{"compound": "Ca8Mg2NiPt", "space_group": "Imm2", "system": "wavelength: 633, thickness: 10", "method": "r2SCAN", "b* (yellowness/blueness)": 7, "metric chroma (C*)": 7, "integrated solar absorptance A_sol of an optically flat surface [%]": 30, "visible light transmission (VLT) at 10 nm film thickness [%]": 47, "energy width of the hyperbolic regime [eV]": 0.00, "difference in %R between polarizations (λ = 633 nm) [points]": 1}